DFT results

GGA-PBEsol run on FeTe [P63/mmc], on the lattice of PdTe finished: average nearest-neighbor distance = 2.781 Å, ⟨d⟩ from the Fe site to its 8 NNs = 2.787 Å
GGA-PBEsol run on LaMg6In2 [P4/mmm], on the lattice of SrMg6In2 finished: average nearest-neighbor distance = 3.003 Å, ⟨d⟩ from the La site to its 16 NNs = 3.714 Å
r²SCAN run on AgGaHg₂Te₄ [I4̄2m], with the lattice vectors of AgCd₂GaTe₄ finished: average nearest-neighbor distance = 2.712 Å, ⟨d⟩ from the Hg site to its 4 NNs = 2.838 Å
r²SCAN run on RuW₃ [Fm3̄m], with the lattice vectors of Nb₃Ru finished: average nearest-neighbor distance = 2.784 Å, ⟨d⟩ from the W site to its 8 NNs = 2.784 Å
r²SCAN run on AgSn₂Y [P4/mmm], with the lattice vectors of MgYSn₂ finished: average nearest-neighbor distance = 3.226 Å, ⟨d⟩ from the Ag site to its 12 NNs = 3.272 Å
rev-vdW-DF2 run on BrGaHg [P3m1], with the lattice vectors of HgGaCl finished: average nearest-neighbor distance = 2.909 Å, ⟨d⟩ from the Br site to its 3 NNs = 2.889 Å
r2SCAN+D3(BJ) run on PtSe₆SnTi [P3m1], +3.6% (0001) biaxial strain, out-of-plane dimension fixed finished: average nearest-neighbor distance = 2.627 Å, smallest first-neighbour distance of tin = 2.718 Å, maximum first-shell bond length around tin = 2.721 Å
r²SCAN run on CCrN₂Nb₂ [Immm], +3% (010) biaxial strain, out-of-plane dimension fixed finished: average nearest-neighbor distance = 2.167 Å, smallest first-neighbour distance of niobium = 2.167 Å, maximum first-shell bond length around niobium = 2.400 Å
r²SCAN run on Zr3Co [Cmcm], +2.25% shear strain between [010] and [001] finished: average nearest-neighbor distance = 2.578 Å, smallest first-neighbour distance of cobalt = 2.562 Å, maximum first-shell bond length around cobalt = 2.617 Å
HSE run on C₂LiO₂ [C2/m], +2% (010) biaxial strain, out-of-plane dimension fixed finished: average nearest-neighbor distance = 1.395 Å, smallest first-neighbour distance of oxygen = 1.245 Å, maximum first-shell bond length around oxygen = 1.250 Å
r²SCAN run on AlB2-type B₂Mg, shear strain of +4.5% between the [11̄00] and [112̄0] directions finished: average nearest-neighbor distance = 1.991 Å, smallest first-neighbour distance of magnesium = 2.465 Å, maximum first-shell bond length around magnesium = 2.532 Å
GGA-PBEsol run on In4Te3 [R-3m], on the lattice of Bi4Te3 finished: average nearest-neighbor distance = 3.125 Å, mean first-shell distance at the In site = 3.204 Å
GGA-PBEsol run on SrAu2Ga [C2/m], on the lattice of SrCu2Ga finished: average nearest-neighbor distance = 2.679 Å, ⟨d⟩ from the Au site to its 6 NNs = 2.701 Å
r²SCAN run on NbSe₂ [P6₃/mmc], with the lattice vectors of CuSe₂ finished: average nearest-neighbor distance = 2.453 Å, ⟨d⟩ from the Nb site to its 6 NNs = 2.534 Å
GGA-PBEsol run on AgCuHfSe3 [Cmcm], on the lattice of InCuHfSe3 finished: average nearest-neighbor distance = 2.531 Å, ⟨d⟩ from the Ag site to its 12 NNs = 3.191 Å
r²SCAN run on L10 IrNb, +1.6% (110) biaxial strain, out-of-plane dimension fixed finished: average nearest-neighbor distance = 2.821 Å, smallest first-neighbour distance of niobium = 2.821 Å, maximum first-shell bond length around niobium = 2.884 Å
r²SCAN run on AlFe₃ [Fm3̄m], +3.6% (111) biaxial strain, out-of-plane dimension fixed finished: average nearest-neighbor distance = 2.502 Å, smallest first-neighbour distance of iron = 2.498 Å, maximum first-shell bond length around iron = 2.590 Å
r²SCAN run on ordered BaGa₀.₅Al₀.₅ [R3m], +4.5% (0001) biaxial strain, out-of-plane dimension fixed finished: average nearest-neighbor distance = 3.155 Å, smallest first-neighbour distance of aluminum = 2.713 Å, maximum first-shell bond length around aluminum = 2.713 Å
r²SCAN run on In₃N₇Sc₄ [R3m], uniaxial ε_[0001] = -4.5%, ε⊥ = 0 finished: average nearest-neighbor distance = 2.239 Å, smallest first-neighbour distance of scandium = 2.214 Å, maximum first-shell bond length around scandium = 2.244 Å
r²SCAN run on Lu₂O₅Si [I4₁/amd], with the lattice vectors of Sc₂SiO₅ finished: average nearest-neighbor distance = 1.793 Å, ⟨d⟩ from the Lu site to its 6 NNs = 2.131 Å
r²SCAN run on NbSc₄Te₄ [C2/m], with the lattice vectors of Sc₄SbTe₄ finished: average nearest-neighbor distance = 2.818 Å, ⟨d⟩ from the Nb site to its 6 NNs = 2.912 Å
r²SCAN run on PtRu [P4/mmm], shear strain of +4.5% between the [100] and [001] directions finished: average nearest-neighbor distance = 2.691 Å, smallest first-neighbour distance of platinum = 2.691 Å, maximum first-shell bond length around platinum = 2.778 Å
r²SCAN run on Ag₂AsGaO₄ [P3̄m1], with the lattice vectors of Ag₂InGaO₄ finished: average nearest-neighbor distance = 2.076 Å, ⟨d⟩ from the As site to its 6 NNs = 2.147 Å
GGA-PBEsol run on ordered HgS₀.₅Se₀.₂₅Te₀.₂₅ [Cm], with the lattice vectors of Cd₄S₂SeTe finished: average nearest-neighbor distance = 2.574 Å, ⟨d⟩ from the Hg site to its 4 NNs = 2.629 Å